* GeSe2 (amorphous), one NH3 molecule, saddle-point configuration at one amorphous cell's bottleneck, nearest atom 2.26 Å from the bottleneck center in the gas-free matrix, minimum penetrant–matrix distance H–Se 2.66 Å: r2SCAN+rVV10 (remark: a learned potential made the glass; one of the path's saddles is unconfirmed, so the barrier may be too low; a lower path may be missing) 7th highest harmonic normal-mode frequency of the gas species with the glass network fixed 430 cm-1, 8th highest harmonic normal-mode frequency of the gas species with the glass network fixed 310 cm-1, 9th highest harmonic normal-mode frequency of the gas species with the glass network fixed 240 cm-1, 10th highest harmonic normal-mode frequency of the gas species with the glass network fixed 190 cm-1, 11th highest harmonic normal-mode frequency of the gas species with the glass network fixed 160 cm-1
* bilayer of ZrSSe (Se-Zr-S from the bottom) on GaSe midway between AbbA BcA and AbbA CaB stacking, site letters run upward, cations lowercase and anions uppercase, layers constrained to equal in-plane lattice constants: HSE06-D3(BJ) on r2SCAN+rVV10 geometries (remark: not checked against measurements) potential step (top vacuum minus bottom vacuum) 25.8 mV
* CH3CH2I* dissociation to CH2CH2I* + H* on CH2CHCH2/Rh(111) with 3.0 CH2CHCH2 species/nm², A = 1.01 nm²: harmonic transition-state theory on RPBE//rev-vdW-DF2 (remark: any barrier to entering the layer is left out) decadic logarithm of the reactive sticking coefficient at 300 °C in the absence of blocking by the layer -20.8
* diffusion of the pair of substitutional Al and a vacancy on Ti sites along the Σ3 (111)[1-10] symmetric tilt grain boundary in rock-salt TiN: DFT-PBEsol (remark: not checked against measurements) migration energy along [1-10] 4.02 eV, migration energy along [11-2] 4.02 eV, migration barrier along the easiest direction, referenced to bulk 0.08 eV, migration barrier in the easiest direction minus the bulk's, plus the segregation energy 0.09 eV
* Mo(NH2)(PF3)5* → Mo(PF3)5* + NH2* on the Mo/N-terminated β-Mo2N(001) surface: rev-vdW-DF2 (remark: this method puts whole depositions too far uphill) energy of reaction with all species adsorbed separately -1.38 eV
* amorphous mixed oxide of indium, gallium and zinc in the atomic proportions 3:2:1, Ga atom (neighbours O at 1.81, 1.85 and 1.93 Å; H at 1.66 Å; nearest metal In at 3.16 Å; 1.66 Å from the defect) at an O vacancy holding one H (charge +1; as H on metal; the missing O was bonded to 2 In, 1 Ga and 1 Zn; nearest metals Ga at 1.9 Å, Zn at 2.1 Å, In at 2.3 Å, In at 2.7 Å and In at 3.2 Å): DFT-r2SCAN (remark: not checked against measurements; a learned potential made the glass; without the cell's charged background, about 0.2 eV higher per unit of positive charge; with the core hole its sign may differ) initial-state Ga 1s core-level shift (CLS) from the mean Ga binding energy in the defect-free film 0.40 eV, initial-state Ga 1s core-level shift (CLS) from the same atom's binding energy in the pristine structure 0.39 eV
* a-GaZnO (Ga:Zn = 1:1), Zn atom (bonded to 3 O and 1 H; to 4 O without the defect; 2.10 Å from the defect) at an O vacancy holding one H (charge +1; as H on metal; the missing O was bonded to 1 Ga and 3 Zn; nearest metals Ga at 1.9 Å, Zn at 2.1 Å, Zn at 2.7 Å, Ga at 2.8 Å and Zn at 3.1 Å): DFT-r2SCAN (remark: such values missed their lab check; a learned potential made the glass) C_Q(⁶⁷Zn) 49.0 MHz, η (EFG) 0.25
* transition state of the gas-phase abstraction Ru(C2H5)Cp(CO)2 + O → Ru(C2H4)Cp(CO)2 + OH, triplet channel: ωB97X-D3(BJ) absolute frequency of the imaginary mode 927 cm-1, Hirshfeld charge of the first reactant fragment 0.14 e, total spin population on the atoms of the first reactant 0.51
* Cl/Si(100)-(2×1) with Cl-Si-Si-Cl dimers, etch step (*Si)2(*SiCl)SiCl + HCl(g) → (*Si)2SiCl2 + *SiHCl (HCl breaking the Si-Si dimer bond; doped with As; As in place of a subsurface Si, two bonds from the site), in-plane cell area of 1.18 nm²: r2SCAN+rVV10 (remark: a state is metallic, and so sensitive to the k-mesh; for very heavy doping, and the dopant's effect is uncertain by about 0.1 eV; its k-points omit Γ, so the gap may be too wide) theoretical post-reaction thin-slab bandgap (products adsorbed, surface states included) 0.00 eV
* bare Mo(110), band of the in-plane vibration of H bonded to three Mo (mixed with the up-and-down vibration of H bonded to three Mo; the 3rd highest in wavenumber of 3 such; 2 modes per cell) at the reacting site before the step SiH2* → SiH* + H* (earlier: SiH4 dissociates at its bond to H, then the fragment gives H to the face), 1.1 nm² cell: r2SCAN+rVV10 (remark: not checked against measurements) IR intensity per cell with the field normal to the surface 0.3 km/mol
* P21/c ZrO2 with 12.5% of the cations replaced by Tb, charge-balanced by O vacancies at 3.12% site concentration, fully relaxed Zr28Tb4O62 supercell, one special quasi-random structure: DFT-HSE06 (remark: not checked against measurements; 4f levels left out) theoretical band gap Eg (counting any defect levels) 5.16 eV
* extra carbon atom in an interstitial position near the SiO2/SiC(1-100) boundary (4H polytype), 0.6 Å into the amorphous SiO2 from interface 2, bonded to 1 O + 1 Si at charge +2, bonded to 3 Si at charge -2, Fermi level at the VBM of 4H-SiC, against graphite: HISS (remark: one site in one model; includes a wider rearrangement of the stack; not checked against measurements) E_f (q = -1) 7.73 eV
* cubic ScAl (Pm-3m), vacancy-mediated Si diffusion, substitutional on the Al site, paired with an Al vacancy, chemical potentials limited by the elemental phases or spontaneous vacancy formation, competing compounds neglected: DFT-r2SCAN (remark: this method missed its lab check; the whole cell distorts, so it may depend on the cell's size; an upper bound; diffusion in real samples may be far faster) activation energy of diffusion with equilibrium vacancies, Sc-rich 2.93 eV, activation energy of diffusion with equilibrium vacancies, Al-rich 3.91 eV
* Si0.5Ge0.5(100)-(2×1) with one H on each dimer atom, then O added at 6.5 per nm², recoil ejection of SiO from the surface, kick along the outward normal to the group SiO as a whole with ligands that it shared with its neighbours, which has 2 Si-Si, 1 Si-Ge and 1 O-Si bonds to the surface and whose Si lies 3.56 Å below the highest atom, 1.22 nm² cell at 0 K, one trajectory after a recoil of 11.18 eV: r2SCAN molecular dynamics SiO displacement along the outward normal at t = 7.82 fs 0.53 angstrom, SiO displacement along the outward normal at t = 16.11 fs 1.02 angstrom, SiO displacement along the outward normal at t = 26.53 fs 1.52 angstrom, SiO displacement along the outward normal at t = 40.03 fs 2.03 angstrom, SiO displacement along the outward normal at t = 55.03 fs 2.52 angstrom, SiO displacement along the outward normal at t = 71.53 fs 3.04 angstrom
* rutile SnO2, Sc substitutional on Sn (ScSn), ground-state configuration in each charge state: HSEsol (remark: not checked against measurements) ε(+/0) − Ev 0.23 eV, dε(+1/0)/dP, referenced to the VBM -6 meV/GPa, d[EC − ε(+1/0)]/dP 59 meV/GPa
* CH3N(CH2)CH3 adsorbed on the Al-terminated Ni2Al3(10-11) surface: rev-vdW-DF2 smallest bond length between C of the adsorbate and Al of the surface 2.06 angstrom, smallest bond length between N of the adsorbate and Al of the surface 2.12 angstrom, d_max(C-N) within the adsorbate 1.52 angstrom
* hexagonal NbSi2 (P6222), neutral Si vacancy defect (VSi): DFT-r2SCAN (remark: not checked against measurements) formation energy relative to bulk Si 2.43 eV
* a-InZnO (In:Zn = 2:1), O atom (bonded to 3 In and 1 Zn; 3.65 Å from the defect) (the lower in coupling of 2 such) at interstitial H (charge -1; as a hydroxyl; nearest metals Zn at 2.5 Å, In at 2.5 Å, Zn at 2.5 Å, In at 2.9 Å and Zn at 3.1 Å): LAK on r2SCAN geometries (remark: such values missed their lab check; a learned potential made the glass; it may ionize in a larger cell; metals trap two of the electrons, and in HSE06 such forms are almost never as stable as charge +1) electric quadrupole coupling constant C_Q of the O-17 nucleus -2.44 MHz
* thermal ALD of NiSi on Ni/Si-terminated NiSi(010) (axes b < a < c) from NiCp(NO), then SiCl4, then H2, doses: 10 Pa for 2 s then 100 Pa for 10 s then 100 Pa for 10 s, with 5 s purges: a mean-field microkinetic model on r2SCAN+rVV10//rev-vdW-DF2 (worse than guessing on published processes) (remark: this model missed its lab check; growth from the precursor alone may be false; the model has no sink for the precursor's carbon, so any that stays limits growth; saturation is unsure, as dense layers rebuild the surface; no growth of NiSi, with solid SiO2 favoured; that may be false, as this functional puts deposition too far uphill; not yet steady) net growth per cycle (GPC) of Ni at 300 °C 0.042 atoms/nm², net growth per cycle (GPC) of Si at 300 °C 0.077 atoms/nm²
* amorphous SiO2 containing 1.4 free OH per nm², ligand transfer O* + BBr3 → O-BBr2* + Br*, which hands Br to a top Si atom (originally bonded to 4 O), cell area 1.45 nm²: transition-state theory on ωB97M-V//r2SCAN+rVV10 with a CCSD(T) cluster correction (remark: not checked against measurements; one patch of a glass that a learned potential made; the site is in a strained three-membered ring; the surface is metastable, as it has a lower form) log10 of the surface reaction rate constant in s⁻¹ at 150 °C, from the adsorbed state 7.8, log10 of the surface reaction rate constant in s⁻¹ at 250 °C, from the adsorbed state 8.7, log10 of the surface reaction rate constant in s⁻¹ at 350 °C, from the adsorbed state 9.3
* diffusion of the N self-interstitial along the (0001) twin boundary in WC-type TaN: RPBE (remark: not checked against measurements) defect segregation energy, E_seg, from the TaN bulk to the boundary (negative for attraction) 0.13 eV
* missing oxygen atom near the interface of o-Hf0.5Zr0.5O2(100) on a-Al2O3, 2.3 Å into the amorphous Al2O3 from interface 1, total charge +1, reaction: H in the O vacancy → the vacancy + H on a nearby anion: DFT-r2SCAN (remark: one path at one site in one model; the products have a lower arrangement; not checked against measurements) ETS − EFS 0.81 eV, reaction energy ΔEr (EFS − EIS) 2.62 eV
* bare Ta(110), C atom (in C3H9Si; bonded to 3 H and Si) of reacted SiMe3Cl (split into C3H9Si (on Ta) and Cl (on Ta)), coverage 0.81 per nm²: r2SCAN ΔSCF on r2SCAN+rVV10 geometries (remark: its lab check passed, but had no case like this; other products may be lower) BE(C 1s) relative to the Fermi edge with single-line experimental calibration 283.83 eV
* exchange reaction RuHCl(CO)3(g) + SiH4(g) → RuH2(CO)3(g) + SiH3Cl(g): r2SCAN-D4//ωB97X-D3(BJ) (remark: not checked against measurements) enthalpy change from reactants to products at 298 K 5.5 kJ mol⁻¹